Calculated properties

* ordered BaTe₀.₇₅S₀.₂₅ (space group Pm-3m, no. 221): LDA (remark: doubtful: it includes the strain energy of another functional's geometry) E_f -1.8 eV atom⁻¹
* Ba₄Zr₃O₁₀ (space group I4/mmm, no. 139), under an applied pressure of 12 GPa: r2SCAN (remark: doubtful) direction-averaged hole mass m_h (harmonic mean) 1.905 m_0
* CaTiAs₂O₈ (space group C2/m, no. 12): PBEsol (remark: doubtful) direction-averaged hole mass m_h (harmonic mean) 3.085 m_0
* LuAgS₂ (space group I4₁md, no. 109): PBEsol ρ_calc 7.102 g/cc, mean nearest-neighbour distance 2.637 Å, lattice constant a 5.267 Å, c-axis lattice parameter 11.70 Å, avg. NN distance at the Lu site (6 neighbors) 2.654 Å